Calculated properties

## rhombohedral ordered PbZr₀.₅Ti₀.₅O₃ (#160), Fe at the Pb position (Fe(Pb)), Wyckoff 3a site, 9-fold coordinated by O, mean neighbour distance 2.77 Å
r2SCAN with HSE06 band edges results
remark: a lower state may be missing; this method missed its lab check on levels
no-phonon line energy for hole trapping by the defect in charge state 0: 2.01 eV
lattice reorganization energy λ (h⁺ capture, initial q = 0): 1.21 eV
mean phonon energy of the q → q + 1 hole-capture transition with q = 0: 56 meV
lower bound on the HR factor for hole capture at charge 0: 21.4
classical activation barrier to radiationless hole capture at a centre of charge 0: 0.13 eV
emission FWHM at 300 K for hole capture in charge state 0: 0.69 eV

## substitutional Pb on the W site in freestanding 2H-WSe₂ monolayer
r2SCAN+rVV10 results
remark: a lower bound, as the guest's own compounds aren't counted; not checked against measurements
formation energy of the neutral defect under W-rich conditions, with μ_Pb referenced to fcc Pb: 5.20 eV
formation energy of the neutral defect under Se-rich conditions, with μ_Pb referenced to fcc Pb: 3.58 eV

## Al(111) (clean surface), surface Al atom (bonded to H and 7 Al; 0.2 Å above the adsorbate-free surface's top heavy atom) beside the adsorbed product of the step H2O → OH* + H* (H2O dissociates at a bond to H), surface concentration Γ = 0.91 nm⁻²
r2SCAN ΔSCF on r2SCAN+rVV10 geometries results
remark: its lab check passed, but had no case like this; the product may have lower forms
Al 2p3/2 binding energy (referenced to the Fermi level, calibrated to one measured line): 72.57 eV
Al 2p3/2 core-level shift with respect to the substrate line: -0.08 eV
ΔBE_initial(Al 2p3/2) vs. substrate peak: -0.10 eV
Al 2p3/2 core-level shift from the substrate line (final-state part only): 0.02 eV

## amorphous HfO₂ film on amorphous In₂O₃, O atom (bonded to 1 H at 0.97 Å and 2 In at 2.10 to 2.22 Å; bonded to the added H; 5.8 Å into the amorphous In2O3 from the interface) at an O vacancy with added 2 H (charge +4; 5.2 Å into the amorphous In2O3 from the interface) in a stack
PBEsol ΔSCF on HSE06 geometries results
remark: atoms' shifts narrowly missed their lab check; one small model of the interface; includes a wider rearrangement of the stack; an unsure alignment; the passivant doesn't stay bonded at the defect
O 1s BE shift (reference: mean peak position inside the amorphous In₂O₃, defect absent): 1.62 eV
O 1s core-level shift in the initial-state approximation, relative to the average for atoms inside the amorphous In₂O₃ in the absence of the defect: 0.87 eV
final-state relaxation component of the oxygen 1s photoemission shift from the average line inside the amorphous In₂O₃ before the defect is introduced: 0.75 eV

## α-aluminum(III) oxide, F–La complex (F(O)–La(Al)), charge -1, atom: F with 2 Al at 1.81 to 2.03 Å, 4 O at 2.17 to 2.29 Å and 1 La at 2.33 Å, part of the defect
PBEsol ΔSCF on r2SCAN geometries results
remark: such values missed their lab check, which had only other elements
F 1s core-level binding energy shift relative to substitutional F on the O site in charge state +1: -3.71 eV

## amorphous In-Ga-Zn oxide (In:Ga:Zn = 1:3:6), O atom (bonded to 1 Ga and 3 Zn; 3.06 Å from the defect) at an O vacancy (charge 0; the missing O was bonded to 1 Ga and 2 Zn; nearest metals Zn at 1.3 Å, Ga at 1.6 Å, Ga at 2.8 Å, Zn at 2.9 Å and Zn at 3.4 Å)
r²SCAN results
remark: not checked against measurements; a learned potential made the glass; with the core hole its sign may differ
initial-state O 1s core-level binding energy shift relative to the O average in the defect-free film: 0.07 eV
O 1s BE shift (initial state only, same atom, defective minus pristine): 0.04 eV

## the reaction SiH4* + Cl* → SiH3* + HCl* on Si-terminated CoSi2(111) precovered with 9.9 Cl per nm², 1.12 nm² cell
rev-vdW-DF2 results
remark: not checked against measurements; the surface itself rearranges; the layer rearranges into a lower form than its reference; an adsorbed state may be short-lived; the layer has a lower arrangement that the search missed; may include a further rebuilding of the surface
energy of reaction with all species adsorbed separately: 0.87 eV

## cubic elemental silicon (#227), Ta on Si's site at the 30° Shockley partial, Burgers vector 1/6⟨112⟩, line along ⟨110⟩, glide plane (111), core structure: glide set, with its core atoms paired along the line, one defect per 15.4 Å of line
r²SCAN results
remark: this method missed its lab check
dislocation binding energy with the Fermi level at the middle of the band gap, positive if attractive, defect charge 0 in the bulk and +1 at the dislocation core: 1.22 eV
defect–dislocation binding energy for q = +1, positive for attraction: 1.45 eV
defect–dislocation binding energy for q = 0, positive for attraction: 1.21 eV

## AlN with dual cation substitution by Zn (16.7%) and Ti (16.7%) in the layered-hexagonal (h-BN-type) phase, layers held planar, in-plane lattice fixed to that of wurtzite (0001) at +2% biaxial strain, one Al₃₂Zn₈Ti₈N₄₈ special quasirandom structure
r2SCAN+rVV10 results
effective coordination of Al atoms: 3.9
mean bond distance of Al to its bonded neighbours: 1.879 Å
effective coordination of Zn atoms: 3.9
mean bond distance of Zn to its bonded neighbours: 1.985 Å
effective coordination of Ti atoms: 4.1
mean bond distance of Ti to its bonded neighbours: 1.930 Å

## 3C-carborundum (#216), O–H complex (O(C)–Hᵢ), 3C polytype, charge +1, C2v symmetry, local vibrational mode: the 2nd highest of 3
RPBE at r2SCAN's lattice results
vibrational wavenumber in the harmonic approximation using a cell with 90 sites and a single k point: 1209 1/cm

## bilayer of PtSSe (Se-Pt-S from the bottom) on H-MoTe2 sliding from AbA BaC to AbA CbA stacking, stacking listed bottom to top, anions in uppercase, layers strained to a common in-plane lattice constant
rev-vdW-DF2 results
remark: not checked against measurements
a: 3.573 Å
change in the electrostatic potential rise from the vacuum below to the vacuum above: -33.4 mV
2D switchable OOP polarization (half the absolute change in dipole moment per area): 0.148 pC/m

## one hydrogen atom introduced into the amorphous Ti₄₂C₁₇N₄₁ structure, average of cells, highest saddle of the minimax percolating path
r²SCAN results
remark: a learned potential made the glass
shortest H–host distance: 1.28 Å
number of nearest neighbors of H: 3

## Ge–H bond of the SiGe model cluster Ge(SiH₃)₃–H oxidized by aqueous H₂O₂ in the presence of HCl, extra explicit H2O: 3, etchant: 1 M and preassociated, oxidation: single-step
ωB97M-V/SMD//B3LYP-D4 results
remark: this method missed its lab check
Gibbs free energy of the reactant complex relative to the separated reactants at 25 °C: 29.6 kJ mol⁻¹
ΔG‡ (separated-reactant reference), Ge-O and H-O formation with Ge-H and O-O rupture and H transfer, 25 °C: 125.2 kJ mol⁻¹
Gibbs energy ΔG of the post-reactive complex relative to the reactants at infinite separation (25 °C): -365.8 kJ mol⁻¹

## amorphous gallium zinc oxide with an atomic Ga:Zn ratio of 1:1, O atom (bonded to 3 Zn; 3.28 Å from the defect) at interstitial H (charge +1; as a hydroxyl; nearest metals Zn at 2.4 Å, Zn at 2.5 Å, Zn at 2.5 Å, Ga at 3.0 Å and Zn at 3.0 Å)
LAK on r2SCAN geometries results
remark: such values missed their lab check; a learned potential made the glass
C_Q(¹⁷O): 5.10 MHz

## amorphous phase of InGaZnO₄ (3 K/ps quench), Ga atom (bonded to 4 O; 3.86 Å from the defect) at an O vacancy with one H 3.7 Å away (charge -1; as H on metal; the missing O was bonded to 1 In, 1 Ga and 2 Zn; the metals nearest to the vacant site are Ga at 1.2 Å, Ga at 1.7 Å, Ga at 2.8 Å, Zn at 3.0 Å and In at 3.3 Å)
r²SCAN results
remark: such values missed their lab check; a learned potential made the glass; it may ionize in a larger cell; metals trap two of the electrons, and in HSE06 such forms are almost never as stable as charge +1; the sign means little, as η is near 1
gallium-71 quadrupolar coupling C_Q: -10.9 MHz
quadrupolar asymmetry parameter ηQ: 0.93

## amorphous Ga-Zn oxide (Ga:Zn = 5:1), Ga atom (bonded to 4 O; 3.68 Å from the defect) at an O vacancy (charge 0; the missing O was bonded to 3 Ga; nearest metals Ga at 1.5 Å, Ga at 1.7 Å, Ga at 2.4 Å, Ga at 3.1 Å and Ga at 3.4 Å)
HSE06 on r2SCAN geometries results
remark: such values missed their lab check; a learned potential made the glass
gallium-71 quadrupolar coupling C_Q: -21.0 MHz

## diamond-cubic Ge (Fd-3m), S on Ge's site next to Si on Ge's site, at the measured lattice, charge +1, spin 1/2, about Cs symmetry, nucleus: S with 1 Si at 2.26 Å and 2 Ge at 2.45 Å, part of the defect, 2.97 Å from the atom with the most spin
r2SCAN on HSE06 geometries results
remark: the isotropic part lacks core polarization
isotropic component of the sulfur-33 hyperfine interaction: 115 MHz
³³S anisotropic hf interaction constant b (A_parallel = a_iso + 2b): 7.78 MHz

## complex of one oxygen vacancy and 2 hydrogen atoms near the a-Al₂O₃/a-SiO₂ interface, d_int = 0.5 Å (in a-SiO₂, from interface #1)
HSE06 results
remark: one site in one model; the passivant doesn't stay bonded at the defect; includes a wider rearrangement of the stack; an unsure charge correction; this method missed its lab check
(+4/+2) charge transition level above the a-Al₂O₃ VBM: 1.80 eV

## free-standing (111) slab of polar orthorhombic (Pca21) HfO₂ with 6 cation layers, polarization along c, 1 OH⁻ added on the face P points toward and 1 H⁺ on the face it points away from, 2 Y replacing Hf with 1 O vacancy per 45 Å² cell, dopants in the first cation layer of the face P points away from
LDA on r2SCAN+rVV10 geometries results
remark: not checked against measurements; includes a lasting rearrangement of the host
solution energy relative to bixbyite Y₂O₃ and monoclinic HfO₂: -0.533 eV per Y

## Ni3Si (Pm-3m), interstitial Cd
PBEsol on r2SCAN geometries results
remark: not checked against measurements; it pushes an atom of Ni off its site
Cd defect formation energy (reference: elemental bulk Cd): 5.21 eV

## reaction of H₂O with Hf(OH)₃(NHHfF₃) in water to give Hf(OH)₃(NH₂) and HfF₃(OH), non-ionized species at 1 mol·L⁻¹ in pure water, solvent not modeled explicitly
DLPNO-CCSD(T)/CBS//B3LYP-D4 plus ωB97M-V/SMD solvation results
remark: checked against only a few measurements
ΔG_rxn at 25 °C: -55.1 kJ mol⁻¹

## amorphous gallium zinc oxide with an atomic Ga:Zn ratio of 2:1, Zn atom (bonded to 4 O at 1.88 to 2.22 Å), quenched, defect-free, sample ID 7
r²SCAN results
remark: such values missed their lab check; a learned potential made the glass
QCC C_Q for Zn-67: -30.5 MHz
quadrupolar asymmetry parameter ηQ: 0.39

## cubic ordered Mg₀.₇₅Cd₀.₂₅Te (#215), Pd at the Mg position (Pd(Mg)), ordered alloy
r2SCAN+rVV10 with HSE06 band edges results
upper limit of the stable charge-state range: 1 e
lowest stable charge state q: -2 e

## the gas-phase dissociative ionization e⁻ + TeMe(OtBu) → TeMe⁺ + OtBu + 2 e⁻
r2SCAN-D4//ωB97X-D3(BJ) results
remark: not checked against measurements
thermochemical threshold Eth(0 K): 10.34 eV

## zinc-blende GaAs (F-43m), interstitial N, net spin 0 μB at charge +1 and 1 μB at charge 0, in a metastable form at charge +1
HSE06 results
remark: such values missed their lab check
relaxation energy in charge state +1, from the equilibrium geometry of charge state 0: 0.09 eV
S (q = +1, from the q = 0 geometry): 4.2
ħω_eff, charge state q = +1, along the +1/0 configuration coordinate: 20 meV
relaxation energy in charge state 0, from the equilibrium geometry of charge state +1: 0.11 eV
S (q = 0, from the q = +1 geometry): 4.5
ħω_eff, charge state q = 0, along the +1/0 configuration coordinate: 23 meV

## amorphous Si₃N₄ slab with 4.3 F/nm² and 4.3 NH/nm² on its surface, N atom (bonded to 3 H, and to Si of the surface; donating an H bond to N) of intact adsorbed NH3, surface concentration Γ = 0.86 nm⁻²
r2SCAN on r2SCAN+rVV10 geometries results
remark: one small patch, and a learned potential made the glass; the surface is metastable, as it has a lower form
net Bader charge of the nitrogen atom in the ground state: -1.38 e
net Bader charge of the core-ionized nitrogen atom, core-hole charge included: -1.39 e
screening electrons gained by the adsorbate with the core hole (Bader count, which overstates charge transfer): 0.19

## hexagonal tantalum diboride (#191), Hf diffusion by exchange with a vacancy, Ta-site substitutional–vacancy pair, vacancy also on the Ta site
PBEsol on r2SCAN geometries results
remark: not checked against measurements
impurity–vacancy binding energy (positive if attractive): 0.00 eV

## m-hafnium(IV) oxide, Rh at the Hf position (Rh(Hf)), charge +1, spin 1, about C1 symmetry, nucleus: O with 1 Rh at 2.03 Å and 3 Hf at 2.17 to 2.30 Å, 2.03 Å from the atom with the most spin
HSE06 results
¹⁷O principal hyperfine coupling constant (smallest in magnitude): -1.50 MHz
¹⁷O HFC principal value Aii (second largest in magnitude): -3.20 MHz
¹⁷O A-tensor eigenvalue of largest magnitude: 5.34 MHz
core-polarization contribution to the ¹⁷O isotropic hyperfine coupling constant: 2.17 MHz

## EtCp adsorbed on Si-terminated NiSi2(111) precovered with 13.0 Si per nm², 1.15 nm² cell
optB88-vdW//rev-vdW-DF2 results
remark: the same calculation in rev-vdW-DF2 missed its lab check on clean surfaces
formation energy referenced to gas-phase CH₄ and H₂: 5.83 eV
ΔΔE_ads vs. clean surface (positive = weaker binding): -0.19 eV

## N_O defect near the interface between amorphous HfO₂ and the amorphous InGaZn₄O₇ beneath it, within a-HfO₂, 0.7 Å beyond interface 2, first shell of 3 Hf
r²SCAN results
remark: one site in one model; a metastable level in HSE06; includes a wider rearrangement of the stack; not converged with the cell's size; the same calculation in HSE06 missed its lab check
(+2/+1) charge transition level above the a-InGaZn₄O₇ VBM: 1.01 eV

## an In vacancy near the interface of Al2O3 on cation-terminated In0.5Ga0.5As(001), 9.3 Å into the In0.5Ga0.5As from interface 2, the lower cation-terminated (001) face of In0.5Ga0.5As against Al2O3, at a site bonded to 4 As
r²SCAN results
remark: one site in one model; the defect moves or rebonds away from this site; not converged with the cell's size; the same calculation in HSE06 missed its lab check
defect effective U parameter centered on charge state +1: 0.81 eV
defect effective U parameter centered on charge state 0: -0.50 eV
defect effective U parameter centered on charge state -1: 0.27 eV

## a Ge dangling bond (backed by two Si and one Ge) near the interface of SiO2 on relaxed Si0.5Ge0.5(001), 0.5 Å into the Si0.5Ge0.5 from interface 2, total charge 0, reaction: Ge• + NH3 → Ge-NH2 + H
LC-ωPBE + transition-state theory with a kT/h prefactor results
remark: one path at one site in one model; the bonds that change differ from those named; the released atom ends up bonded, not free; not checked against measurements
log10 of the backward rate constant in s⁻¹, including ZPE correction, at 125 °C: 5.0
log10 of the backward rate constant in s⁻¹, including ZPE correction, at 400 °C: 8.5